First-principles data

the reaction ScCp2* → Sc(cyclo[CCHCHCHCH])(Cp)* + H* on Sc/Si-terminated ScSi(010) (axes c < a < b) | RPBE//rev-vdW-DF2 (remark: this method puts whole depositions too far uphill) | reaction energy relative to isolated adsorbed species, without coadsorbate interactions -0.19 eV
diniobium nitride (Nb<sub>2</sub>N) [P-31m], O interstitial defect (O<sub>i</sub>), under 1 bar of O2, if no compound forms | r2SCAN+rVV10 on rescaled r2SCAN geometries (remark: not checked against measurements; beyond the dilute limit, so only a formal value) | log10 of the equilibrium concentration of dissolved O in atoms per host atom at 100 °C 32.9 | log10 of the equilibrium concentration of dissolved O in atoms per host atom at 400 °C 15.8 | log10 of the equilibrium concentration of dissolved O in atoms per host atom at 800 °C 8.0
germanium dangling bond back-bonded to three oxygen atoms near the interface of GeO<sub>2</sub> with Ge(001), 3.7 Å into the amorphous GeO2 from interface 2, total charge 0, reaction: Ge-Cl + H2O → Ge-OH + HCl | r2SCAN+rVV10 + transition-state theory with a kT/h prefactor (remark: one path at one site in one model; an end point may not be fully relaxed; not checked against measurements) | decadic logarithm of the forward rate constant in 1/s, corrected for zero-point energy, at 125 °C 6.3 | decadic logarithm of the forward rate constant in 1/s, corrected for zero-point energy, at 400 °C 9.2 | log10(k<sub>rev</sub>/s⁻¹) with zero-point energy correction at 125 °C 1.9 | log10(k<sub>rev</sub>/s⁻¹) with zero-point energy correction at 400 °C 6.6
hydroxylated α-cristobalite SiO<sub>2</sub>(101) (single silanols, 4.9 OH/nm²), band of the rock of CH3 bonded to Si (the highest in wavenumber of 3 such; 2 modes per cell) at the reacting site after the step O-H* + SiMe3(OMe) → O-SiMe2(OMe)* + CH4, 1.6 nm² cell | rev-vdW-DF2 (remark: not checked against measurements; the product may have lower forms) | infrared band strength per cell for out-of-plane polarisation 21 km/mol
gaseous AsMe2(iPr), name: isopropyldimethylarsine | G0W0@ωB97X-D3(BJ)//ωB97X-D3(BJ) | IE of occupied level 7, numbered from the top with degenerate levels merged 14.5 eV | IE of occupied level 8, numbered from the top with degenerate levels merged 15.1 eV | IE of occupied level 9, numbered from the top with degenerate levels merged 15.5 eV | IE of occupied level 10, numbered from the top with degenerate levels merged 17.4 eV | IE of occupied level 11, numbered from the top with degenerate levels merged 19.5 eV
an O vacancy holding one H in amorphous Sn-Zn oxide (Sn:Zn = 2:1), 6 sampled sites that can trap electrons, Fermi level at the conduction band minimum | DD-PBE0 (remark: a learned potential made the glass; not checked against measurements) | share of sites most stable in charge state +1 100 %
O interstitial in a monoclinic HfO<sub>2</sub>(010) stack sandwiched between TiN(001) electrodes, with 3.7 more O atoms per nm², 6.7 Å from the electrode's outer plane at interface 1, in the monoclinic HfO2, 9.4×10¹³ per cm² | r2SCAN meta-GGA (remark: one site in one model) | q at E<sub>F</sub> of the electrode -2 e | number of electrons the electrode gains from the defect, from Bader analysis -0.83 | Q<sub>Bader</sub>(O) -1.35 e | minimum bond length at the O atom (O–Hf bond) 2.100 angstrom
m-hafnium oxide, Sn-W pair (SnHf–WHf), charge +1, spin 1/2, about C1 symmetry, nucleus: Hf with 7 O at 2.03 to 2.23 Å, 3.43 Å from the atom with the most spin | r2SCAN on HSE06 geometries | ∫(ρ↑ − ρ↓) dV over the atom's Voronoi cell 0.007 electrons
N-vacancy–2H complex near the interface of a Si<sub>3</sub>N<sub>4</sub> overlayer on the polar GaN faces, 1.4 Å into the GaN from interface 1, the Ga face, (0001), of GaN against Si3N4 | HSE06 hybrid DFT (remark: one site in one model; the passivant doesn't stay bonded at the defect; its depth differs with its charge; this method missed its lab check) | thermodynamic charge transition level ε(+3/+1) referenced to the GaN valence band maximum 1.99 eV
4H-silicon carbide, Al-C pair (AlSi–CSi), 4H polytype, charge 0, spin 1/2, on the quasi-cubic site of Si and the quasi-cubic site of Si, about C1 symmetry, nucleus: Al with 4 C at 1.95 to 2.16 Å, part of the defect, 2.16 Å from the atom with the most spin | HSE06 hybrid DFT | e²qQ/h of ²⁷Al 14.8 MHz | asymmetry parameter η 0.07 | ∫(ρ↑ − ρ↓) dV over the atom's Voronoi cell 0.048 electrons | atomic s spin population ρ<sub>s</sub> (PAW sphere) -0.004 electrons | N<sub>p</sub>↑ − N<sub>p</sub>↓ in the atom's PAW sphere 0.025 electrons | d contribution to the site's PAW-sphere spin magnetisation 0.012 electrons
diamond cubic silicon, N-O pair (N<sub>i</sub>–O<sub>i</sub>), net spin 0 μB at charge +1 and 1 μB at charge 0 | HISS (remark: one charge is never the lowest (negative U); one vibration describes it poorly; from an extrapolated curve; such values missed their lab check) | S<sub>HR</sub> in charge state 0, from the geometry of charge state +1 18
Langmuir–Hinshelwood step RuCl2(CO)3* + Si* → RuCl(CO)3* + SiCl* on the (0001) surface of Ru precovered with 12.6 Si per nm², 1.59 nm² of surface per periodic cell | harmonic transition-state theory on RPBE//rev-vdW-DF2 (remark: the surface itself rearranges; an adsorbed state may be short-lived; it may split as it lands; the layer has a lower arrangement that the search missed; the barrier may be far too high, as the path may not begin at the reactant's lowest pose; the search may have missed a lower arrangement of the layer; may be too fast, as any rise to the separated fragments isn't counted) | log10 of the forward rate constant in site⁻¹ s⁻¹ at 200 °C and unit coverages 2.2 | log10 of the forward rate constant in site⁻¹ s⁻¹ at 300 °C and unit coverages 3.9 | log10 of the forward rate constant in site⁻¹ s⁻¹ at 400 °C and unit coverages 5.2
wurtzite gallium nitride [P6<sub>3</sub>mc], Fe-vacancy pair (FeGa–VN), net spin 5 μB at charge +3 and 4 μB at charge +2, in a metastable form at charge +3 | HSE06 hybrid DFT (remark: one charge would lose its carrier to a band; such values missed their lab check) | emission FWHM at 0 K for electron capture in charge state +3 0.34 eV
tantalum disilicide (TaSi<sub>2</sub>) [P6<sub>2</sub>22], Sb interstitial defect (Sb<sub>i</sub>) | PBEsol on r2SCAN geometries (remark: not checked against measurements; it pushes an atom of Si off its site) | heat of solution of Sb from bulk antimony 5.69 eV
amorphous In-Ga mixed oxide with a molar In-to-Ga ratio of 2:1, In atom (bonded to 6 O at 2.10 to 2.33 Å), defect-free, quenched sample 4 | LAK on r2SCAN geometries (remark: such values missed their lab check, which had only other elements; a learned potential made the glass) | ¹¹⁵In quadrupolar coupling constant C_Q -147 MHz
W(110) clean surface, reaction InMe3 → InMe2* + Me* (dissociative adsorption), 1.13 nm² cell | r2SCAN+rVV10 (remark: other bonds change too) | zero-point vibrational energy (ZPVE) correction to the reaction energy of the product relative to the separated reactants -0.02 eV
bond scission in adsorbed CH<sub>3</sub>N(CH<sub>3</sub>)CH<sub>2</sub>C(CH<sub>2</sub>)O yielding CH<sub>3</sub>N(CH<sub>3</sub>)CHC(CH<sub>2</sub>)O* + H* on the Ni/Si termination of NiSi(010) (Miller indices for b < a < c) | optB88-vdW//rev-vdW-DF2 (remark: not checked against measurements) | reaction energy relative to isolated adsorbed species, without coadsorbate interactions -0.53 eV
FE Hf<sub>0.5</sub>Zr<sub>0.5</sub>O<sub>2</sub>(111) (Pca2_1) between (111)-oriented platinum plates with no voltage across them, 6 cation planes thick, ordered alloy, fcc Pt strained to fit the film, abrupt single-domain model, polarization counted from cubic fluorite, polarized from bottom to top, with one O vacancy just under cation plane 2 from the bottom (by its place in the cubic fluorite), on a site that is fourfold in the bulk, one per 45 Å², neutral cell, planes counted from the interface that the polarization points away from | r2SCAN+rVV10 (remark: not checked against measurements; an electrode reconstructed) | band shift due to the defect at cation plane 1, relative to E<sub>F</sub> -0.28 eV | band shift due to the defect at cation plane 2, relative to E<sub>F</sub> -0.17 eV | band shift due to the defect at cation plane 3, relative to E<sub>F</sub> -0.14 eV | band shift due to the defect at cation plane 4, relative to E<sub>F</sub> 0.06 eV | band shift due to the defect at cation plane 5, relative to E<sub>F</sub> 0.04 eV | band shift due to the defect at cation plane 6, relative to E<sub>F</sub> -0.02 eV
amorphous Ga-Zn mixed oxide with a molar Ga-to-Zn ratio of 2:1, Ga atom (bonded to 5 O; 3.90 Å from the defect) at an O vacancy holding two H (charge 0; as two H on metals; the missing O was bonded to 2 Ga and 1 Zn; nearest metals Ga at 1.7 Å, Ga at 1.9 Å, Zn at 2.0 Å, Zn at 3.0 Å and Ga at 3.1 Å) | r2SCAN meta-GGA (remark: not checked against measurements; a learned potential made the glass; with the core hole its sign may differ) | Ga 1s XPS binding energy shift (initial-state approximation) referenced to the mean of all Ga sites in the defect-free film -0.14 eV | Ga 1s binding energy shift in the initial-state approximation, relative to the same atom without the defect -0.14 eV
gaseous Mo(CO)3(PH3), name: tricarbonyl(phosphine)molybdenum | binary-encounter-Bethe (BEB) theory on G0W0 levels//ωB97X-D3(BJ) (remark: not checked against measurements) | electron collisional ionisation rate coefficient in a Maxwellian plasma with kT_e = 2 eV 1.4e-15 m³/s | electron collisional ionisation rate coefficient in a Maxwellian plasma with kT_e = 3 eV 7.6e-15 m³/s | electron collisional ionisation rate coefficient in a Maxwellian plasma with kT_e = 5 eV 3.7e-14 m³/s | electron collisional ionisation rate coefficient in a Maxwellian plasma with kT_e = 10 eV 1.6e-13 m³/s
reaction 13/5 Ti5Si3(s) + SiHCl3(g) → 11/5 Ti5Si4(s) + 3/2 TiCl2(s) + 1/2 TiH2(s) | r2SCAN+rVV10//rev-vdW-DF2 (remark: not checked against measurements) | electronic energy change of the reaction, ΔE -3.56 eV | Δ<sub>r</sub>G at 200 °C, p<sub>i</sub> = 1 bar for every gas -2.35 eV | Δ<sub>r</sub>G at 300 °C, p<sub>i</sub> = 1 bar for every gas -2.11 eV | Δ<sub>r</sub>G at 400 °C, p<sub>i</sub> = 1 bar for every gas -1.88 eV
ordered GeSe<sub>0.75</sub>S<sub>0.25</sub> [P-1], Li-for-Ge substitution (LiGe), an ordered alloy, on the 2i site with 1 S + 2 Se neighbours at a mean 2.53 Å | HSE06 + a hydrogenic model with r2SCAN's band mass (remark: not checked against measurements) | transition level ε(0/1−) measured from the VBM 0.04 eV | transition level ε(0/1−) measured down from the CBM 1.42 eV
CO on am-Ta<sub>2</sub>O<sub>5</sub> with a surface OH concentration of 4.7×10¹⁴ cm⁻², coverage 0.79 per nm², intact | RPBE-D3//r2SCAN+rVV10 (remark: not checked against measurements; one small patch, and a learned potential made the glass; the surface is metastable, as it has a lower form) | E<sub>ads</sub> (negative for stable adsorption) -0.25 eV
the gas-phase protolysis Rh(Me-amd)(CO)2 + PH3 → Rh(PH2)(CO)2 + HMe-amd, HMe-amd: N,N'-dimethylacetamidine, Me-amd: N,N'-dimethylacetamidinate | ωB97X-D3(BJ) | entropy change from separated reactants to the transition state on the singlet potential energy surface at 298 K and 1 bar -161.8 J/(mol K) | ZPE(TS) − ΣZPE(isolated reactants) for the singlet path 1.6 kJ/mol
step SiH<sub>3</sub>Cl* → SiH<sub>2</sub>Cl* + H* on EtCp-precovered CoSi(100) (Co/Si termination, 1.9 EtCp nm⁻²), 1.56 nm² cell | harmonic transition-state theory on rev-vdW-DF2 (remark: this method missed its lab check on clean surfaces' barriers) | log10 of the reverse rate coefficient in s⁻¹ per surface site at 300 °C, for unit coverages of the reacting species 8.8 | log10(reaction probability per collision from the gas) at 300 °C, site blocking by the layer ignored 0.0
ZnInGaO4 [R3m], Ir on Zn's site, ordered model, charge +3, no free-carrier scattering, 1e20 defects/cm³, 300 K, relaxation-time approximation | HSE06 (partly with r2SCAN force constants) + T-matrix and Boltzmann transport (remark: the same calculation in r2SCAN missed its lab check on dopants that give free carriers; the defect's scattering is probably a little low; the real, disordered material conducts heat much less well) | 50% accumulation frequency of the lattice thermal conductivity 1.3 THz | phonon mean free path at 50% cumulative thermal conductivity 250 nm
an extra Mn atom in amorphous Si2N2O, charge +2, mean over cells' lowest sites | r2SCAN meta-GGA (remark: a learned potential made the glass; the guest binds to a flaw of the glass in some cells) | net Bader charge of Mn 1.48 e | net spin magnetization 5 μ_B
ordered Hf<sub>0.5</sub>Zr<sub>0.5</sub>O<sub>2</sub> [Pc], N-Sc pair (NO–ScHf), polar orthorhombic phase, Hf and Zr in alternate (001) planes, charge +2, on the O site with 2 Hf at 2.04 to 2.13 Å and 1 Zr at 2.17 Å | r2SCAN meta-GGA | Bader partial charge q on one oxygen atom lying 1.6 Å from the defect center -0.91 e | Bader partial charge q on one oxygen atom lying 1.8 Å from the defect center -0.92 e | Bader partial charge q on one oxygen atom lying 2.3 Å from the defect center -1.36 e | Bader partial charge q on one oxygen atom lying 2.6 Å from the defect center -1.34 e | Bader partial charge q on one hafnium atom lying 2.9 Å from the defect center 2.62 e | Bader partial charge q on one zirconium atom lying 3.0 Å from the defect center 2.64 e
sinoite (disilicon dinitride oxide), P-P pair (PSi–PSi), charge -1, spin 1/2, about C1 symmetry, nucleus: Si with 1 O at 1.63 Å and 3 N at 1.70 to 1.74 Å, 3.8 Å from the atom with the most spin | PBEsol on HSE06 geometries (remark: this charge is never the stable one) | ∫(ρ↑ − ρ↓) dV over the atom's Voronoi cell 0.002 electrons
entrance-channel complex of the gas-phase In(NH<sub>2</sub>)F<sub>2</sub> + NH<sub>3</sub> → In(NH<sub>2</sub>)<sub>2</sub>F + HF protolysis, singlet | PW6B95-D3(BJ)//ωB97X-D3(BJ) (remark: not checked against measurements) | enthalpy change from the free reactants at 298 K -108.2 kJ/mol
the transition state of the gas-phase protolysis TaCl5 + CH3SH → Ta(CH3S)Cl4 + HCl, singlet path | ωB97X-D3(BJ) | distance between the Ta and Cl atoms of the bond being broken 2.72 angstrom | Mayer bond order of the breaking Ta–Cl bond 0.45 | distance between the H and S atoms of the bond being broken 1.82 angstrom | Mayer bond order of the breaking H–S bond 0.28 | forming Ta–S bond length 2.49 angstrom | BO_Mayer(Ta–S) of the forming bond 0.90
reaction Ti(CH<sub>3</sub>)Cl<sub>3</sub>* + H* → TiCl<sub>3</sub>* + CH<sub>4</sub>* on the Si/Ti-terminated Ti<sub>5</sub>Si<sub>3</sub>(0001) surface | rev-vdW-DF2 (remark: the program warned about an electronic state; a much lower path may exist) | stretched Ti-C bond length in the TS geometry (bond breaking) 2.20 angstrom | TS C···H distance (bond formation) 1.68 angstrom | imaginary frequency of the transition state (magnitude, rigid slab) 964 cm^-1 | net atomic Bader charges summed over the adsorbate in the transition state -0.95 e | zero-point energy contribution to the forward activation barrier -0.07 eV